Q: What does HSE give for ordered In2Se1.5S1.5 (I-4m2, no. 119)?
A: The computed Eg (direct) is 1.64 eV.